Calculated properties

[r²SCAN (VASP)] cubic Ge [Fd-3m, no. 227], In substituting for Ge at an extrinsic stacking fault (ESF) on (111), defect charge of -1: Bader charge of In (on the site nearest the fault plane) = 0.4 e, shortest In-Ge distance (on the site nearest the fault plane) = 2.557 Å, displacement of In off its site (on the site nearest the fault plane) = 0.01 Å, Bader charge of In (far from the fault) = 0.4 e, shortest In-Ge distance (far from the fault) = 2.559 Å, displacement of In off its site (far from the fault) = 0.00 Å
[rev-vdW-DF2] one substitutional chlorine atom on the molybdenum sublattice 2.3 Å beneath the Mo/Si-terminated (110) facet of tetragonal-phase MoSi2, optimized geometry has Cl off its nominal site (remark: this method missed its lab check on pure metals; a host atom moved far off its site; metastable, as a structure with a displaced host atom lies over 1 eV lower): substitution energy (Cl taken from gaseous HCl minus ½ H2, Mo returned to solid Mo) = 6.09 eV, segregation energy (from the like site 4.6 Å deep, negative if this site is favored) = -0.46 eV
[DFT-PBEsol] Pt in fcc Cu: grain-boundary diffusion, Σ9 (221)[1-10] symmetric tilt (remark: the same calculation in r2SCAN missed its lab check; may depend on the cell's width): activation energy in the easiest direction minus the bulk's = -1.26 eV, activation energy in the easiest direction minus the bulk's, plus the segregation energy = -1.36 eV
[DFT-r2SCAN] amorphous mixed oxide of indium, gallium and zinc in the atomic proportions 1:1:4, O atom (bonded to 2 In, 1 Ga and 1 Zn; 2.72 Å from the defect) at an O vacancy (charge 0; the missing O was bonded to 1 In, 1 Ga and 1 Zn; nearest metals Ga at 1.4 Å, In at 1.8 Å, Zn at 2.5 Å, In at 3.5 Å and In at 3.5 Å) (remark: not checked against measurements; a learned potential made the glass; with the core hole its sign may differ): initial-state O 1s binding-energy shift (relative to its element's mean in the defect-free film) = 0.34 eV, initial-state O 1s binding-energy shift (relative to the same atom without the defect) = -0.14 eV
[LAK on r²SCAN geometries] Si (Fd-3m) with B on 3.12% of the Si sites (1.5×10²¹ cm⁻³), periodic array of neutral dopants, at the undoped r2SCAN lattice, no spin-orbit coupling (remark: not checked against measurements): shift of the valence band edge on doping (aligned at the host's cores) = 0.156 eV, spectral weight kept by the valence band edge = 99 %, share of the valence band edge on B = 4.3 %, shift of the conduction band edge on doping (aligned at the host's cores) = 0.141 eV, spectral weight kept by the conduction band edge = 99 %, share of the conduction band edge on B = 1.2 %
[DFT-HSE06] beta-Si3N4 [P63/m, no. 176], substitutional platinum impurity at the silicon site (PtSi), net magnetization 0 μB (q = 0), 1 μB (q = -1) (remark: such values missed their lab check): relaxation energy (charge 0, from the geometry of charge -1) = 0.79 eV, Huang Rhys factor (charge 0, from the geometry of charge -1) = 26, effective phonon energy (charge 0, along the 0/-1 configuration coordinate) = 24 meV, relaxation energy (charge -1, from the geometry of charge 0) = 0.79 eV, Huang Rhys factor (charge -1, from the geometry of charge 0) = 24, effective phonon energy (charge -1, along the 0/-1 configuration coordinate) = 26 meV
[ωB97M-V//ωB97X-D3(BJ)] gaseous Nb(NtBu)Br2, name: dibromo(tert-butylimido)niobium: change in the cation's energy on relaxing from the neutral's geometry = -0.40 eV
[ωB97M-V/C-PCM//B3LYP-D4] OH⁻ attack on Zn(OH)(H2O)2–OZn(OH)(H2O)2 with Zn–O bond rupture in water (molecular model of indium, gallium, zinc or tin oxides such as IGZO or ITO), 3 additional explicit water molecules, 1 M etchant, hydrolysis (remark: this method missed its lab check; includes the metal's uptake of water; the metal may hold too few waters; forms with a further bridge, which can be much lower, were left out): Gibbs energy of the reactant complex relative to the separated reactants (25 °C) = -51.0 kJ/mol, Gibbs energy of the transition state relative to the separated reactants (Zn-O forms and Zn-O breaks, 25 °C) = -9.3 kJ/mol, Gibbs energy of the product complex relative to the separated reactants (25 °C) = -37.5 kJ/mol
[DFT-r2SCAN] amorphous InGaZnO4, O atom (bonded to 2 In and 2 Ga; 2.44 Å from the defect) at an O vacancy (charge 0; the missing O was bonded to 1 In, 1 Ga and 1 Zn; nearest metals In at 1.8 Å, Zn at 1.9 Å, Ga at 2.3 Å, In at 2.9 Å and In at 3.5 Å) (remark: not checked against measurements; a learned potential made the glass; with the core hole its sign may differ): initial-state O 1s binding-energy shift (relative to its element's mean in the defect-free film) = 0.42 eV, initial-state O 1s binding-energy shift (relative to the same atom without the defect) = 0.28 eV
[harmonic transition-state theory on optB88-vdW//rev-vdW-DF2] BN* + * → B* + N* on Al-terminated Al3Ti(110), with * a surface site (remark: the same calculation in rev-vdW-DF2 missed its lab check on barriers; the surface itself rearranges): log10 of the backward rate constant in s⁻¹ (300 °C, per site at unit coverages) = 8.8
[r²SCAN+rVV10] OH-terminated amorphous SiO2 (4.1 OH nm⁻²), reaction [C11H19O2]* + Hf(NMe2)4 → NMe2* + [C11H19O2]Hf(NMe2)3 (Hf(NMe2)4 = tetrakis(dimethylamido)hafnium) at a full inhibitor layer of 2,2,6,6-tetramethyl-3,5-heptanedione (enol) (bound by Hthd + OH* → C11H19O2* + H2O; 1.4 per nm²), supercell area of 1.45 nm² (remark: not checked against measurements; a higher saddle may lie on the way; one patch of a glass that a learned potential made; the reference layer relaxed to a lower form; the slab has a lower form): transition-state energy (relative to the separated reactants) = 2.33 eV, activation barrier (from the adsorbed state) = 3.23 eV
[transition-state theory on r²SCAN+rVV10 (no better than guessing on published processes)] pristine Mo(110) against a methylated amorphous SiO2 model of SiOCH bearing 2.8 Si-CH3 and 1.4 OH groups per nm², initial uptake of Mo(C6H6)2 with no inhibitor, precursor supplied at 10 Pa (remark: this method missed its lab check on sticking probabilities; first steps on ideal surfaces, not a film's selectivity; one patch of a glass that a learned potential made; the limits are for a further step that takes 1 s or no time; the slab may have a lower form; this approach missed its lab check on selectivity; uptake on Mo(110) may be too high; uptake on SiOCH may be too low): lower limit of log10 of the uptake rate on Mo(110) over that on SiOCH (250 °C) = 11.3, lower limit of log10 of the uptake rate on Mo(110) over that on SiOCH (350 °C) = 10.2, upper limit of log10 of the uptake rate on Mo(110) over that on SiOCH (250 °C) = 14.2, upper limit of log10 of the uptake rate on Mo(110) over that on SiOCH (350 °C) = 14.8